compound & symmetry & system & functional & remark & ΔE$_{sub}$ [eV] \\
\hline
hexagonal SnTi$_{2}$ & P6$_{3}$/mmc & Co atom occupying a Sn lattice site, 1/12 substitution & PBEsol & doubtful & 0.7 \\
SrZrCu10 & Pmmm & Pd substituting for Cu (site 2 of 5), 1 in 20 & MS-PBEl & doubtful: it includes the strain energy of another functional's geometry & -0.9 \\
triclinic ordered In$_{0.8}$Al$_{0.2}$As$_{0.6}$Sb$_{0.4}$ & P1 & Hf atom occupying an In lattice site (site 2 of 4), 1/12 substitution & r2SCAN & doubtful & 0.9 \\
tetragonal Zn$_{11}$Ca & I4$_{1}$/amd & Hg atom occupying a Zn lattice site (site 3 of 3), 1/22 substitution & MACE-MPA-0 (machine-learned potential) & - & 0.4 \\
rhombohedral Mo$_{3}$N$_{2}$ & R$\bar{3}$m & O atom occupying a N lattice site, 1/14 substitution & HSE06 & - & -0.8 \\
alpha-SrCN$_{2}$ & Pnma & Pb atom occupying a Sr lattice site, 1/8 substitution & r2SCAN+rVV10+SOC & doubtful: it includes the strain energy of another functional's geometry & 4.6 \\
MoSi2-type PdTi$_{2}$ & - & Re atom occupying a Ti lattice site, 1/18 substitution & LDA & doubtful: it includes the strain energy of another functional's geometry & 1.0 \\
Cu3PSe4 & Pmn21 & Hg substituting for Cu (site 1 of 2), 1 in 12 & vdW-DF3-opt1 & doubtful: it includes the strain energy of another functional's geometry & 0.8 \\